- SiC [P6_3mc, no. 186], P substituting for C at the (0001) stacking fault, (4,1) in Zhdanov notation,, polytype 4H, Zhdanov numbers along the outward normal of the Si face, net charge +1: PBEsol on rescaled r2SCAN geometries (VASP) (remark: not checked against measurements; uncertain by about 0.005 eV from the potential step across the fault) energy change on moving the guest from a bulk cubic site on its lower-energy side of the polar fault to the site nearest the fault plane (negative if bound) 0.102 eV, energy change on moving the guest from a bulk cubic site on its lower-energy side of the polar fault to the lowest-energy site near the fault (negative if bound) 0.008 eV
- amorphous InGaZnO4, In atom (bonded to 6 O at 2.17 to 2.36 Å), defect-free, quenched sample 1: r2SCAN with semicore states (remark: such values missed their lab check, which had only other elements; a learned potential made the glass; the sign means little, as η is near 1) ¹¹⁵In NMR quadrupolar coupling parameter C_Q 122 MHz
- clean Cu2O(111) surface, ordered monolayer of the carboxylic acid C5H10O2 (R-COOH → RCOO* + H*, R = butyl, H* on a surface anion), 3.23 × 10¹⁴ molecules/cm², 1 per cell: r2SCAN+rVV10 on rev-vdW-DF2 geometries (remark: not checked against measurements; a non-stoichiometric surface may be more stable; includes a rearrangement of the surface) ΔE_rxn per molecule (vs uncoated surface + gas, negative if favourable) -1.93 eV
- TiTaN2 [I4_1/amd, no. 141], alloy with an ordered atomic arrangement: DFT (r2SCAN) compression modulus 322 GPa